Compound, Space group, Case, Method, Remark, Result
CoPdNi6, P-6m2, -, PET-OMat-S (machine-learned potential), -, elastic constant C44 55.44 GPa; polycrystalline Poisson's ratio ν (Hill average) 0.333; polycrystalline longitudinal sound velocity 5.578 km s⁻¹; transverse acoustic velocity vT in polycrystalline form 2.794 km s⁻¹; elastic Debye temperature θD 414.0 K
tetragonal GaCo7, "I4/mmm, tetragonal", -, BLYP, -, computed band gap 0.00 eV
tetragonal PbMg4P2As2, "P4/mmm, tetragonal", -, rSCAN, -, atomic volume 24.5 Å³ per atom
monoclinic AuAsTe, "C2/c, monoclinic", -, HISS, -, atomic volume 26.6 Å³ per atom
monoclinic MnMoBr5, "C2/c, monoclinic", -, r²SCAN, -, heat of formation -1.01 eV per atom
orthorhombic C10H6As4O4, "Fmmm, orthorhombic", "(001) biaxial strain, ε = +2.4%", rVV10, -, N(E) within ~0.4 eV of EF 0.067 states/eV per atom; E(ε) − E(0) 0.587 meV/atom; half-trace of the in-plane stress tensor (compression negative) 0.242 GPa
monoclinic InBi2S4Cl, "C2/m, monoclinic", -, r²SCAN, -, heat of formation -0.67 eV per atom
HfTiSn4Al6, I-42m, -, HSE, -, atomic volume 19.7 Å³ per atom
trigonal TiGe2O6, "P-31m, trigonal", -, TASK, doubtful, me* 1.57 m₀
monoclinic Ga5InAl2As7Sb, "Pm, monoclinic", +1% strain applied along the [001] axis, MACE-MPA-0 (machine-learned potential), -, E(ε) − E(0) 0.719 meV/atom; tension-positive uniaxial stress 0.918 GPa
cubic trinickel silicide, "Fm-3m, cubic", fixed Fe3Si cell, PBEsol+DMFT, -, largest persistent d-electron local moment in the paramagnet 0.140 μB; largest unscreened (instantaneous) d-shell local moment 1.006 μB; quasiparticle mass enhancement 1/Z 1.488
monoclinic Al2CaBaO5, "Cm, monoclinic", -, rigid-ion Morse (force field), without LO-TO splitting, maximum zone-center phonon frequency (no LO-TO splitting) 937 cm-1
hexagonal ZrSiC2, "P63mc, hexagonal", -, SCAN, -, hole effective mass (harmonic mean over directions) 0.290 m₀
cubic NiMoW2, "Fm-3m, cubic", -, BEEF-vdW, -, minimum optical phonon frequency ω_min at the Γ point (imaginary modes negative) 114.7 cm-1
CaZnBiSb, I4/mmm, -, HSE, -, atomic volume 27.0 Å³ per atom
cubic RuAc2NaSe6, "Fm-3m, cubic", -, HSE, not the ground state, computed band gap 0.00 eV